transition-state theory on ωB97M-V//r2SCAN+rVV10 gives the reaction O-H* + MoOCl4 → O-MoOCl3* + HCl (first ligand exchange) on α-cristobalite SiO₂(101) with 4.9 Q3 silanols (single Si-OH) per nm² (surface cell area 1.63 nm²) (remark: r2SCAN+rVV10 missed its lab check on barriers; the products lie above the transition state) a log₁₀ of the rate of crossing the barrier from the gas, per free site, in s⁻¹, at p = 1 Torr and T = 100 °C of 4.4, a log₁₀ of the rate of crossing the barrier from the gas, per free site, in s⁻¹, at p = 1 Torr and T = 200 °C of 3.5, a log₁₀ of the rate of crossing the barrier from the gas, per free site, in s⁻¹, at p = 1 Torr and T = 300 °C of 3.0, a log₁₀ of the rate of crossing the barrier from the gas, per free site, in s⁻¹, at p = 1 Torr and T = 400 °C of 2.7, a log k (base 10, s⁻¹) referenced to the adsorbed state, T = 100 °C of 4.7 and a log k (base 10, s⁻¹) referenced to the adsorbed state, T = 200 °C of 6.5.

transition-state theory on ωB97M-V//r2SCAN+rVV10 with a CCSD(T) cluster correction predicts that the reaction GeH2(g) + H* → GeH3* (insertion in a surface bond) at a surface Si atom that is rebonded to a step on H-covered Si(001)-2×1 with rebonded SB steps (4.73 nm² cell) (remark: not checked against measurements) has a log₁₀ of the rate of crossing the barrier from the gas, per free site, in s⁻¹, at p = 1 Torr and T = 800 °C of 4.5, a log₁₀ of the rate of crossing the barrier from the gas, per free site, in s⁻¹, at p = 1 Torr and T = 1000 °C of 4.2, a log k (base 10, s⁻¹) referenced to the adsorbed state, T = 400 °C of 10.3, a log k (base 10, s⁻¹) referenced to the adsorbed state, T = 600 °C of 10.9, a log k (base 10, s⁻¹) referenced to the adsorbed state, T = 800 °C of 11.2 and a log k (base 10, s⁻¹) referenced to the adsorbed state, T = 1000 °C of 11.5.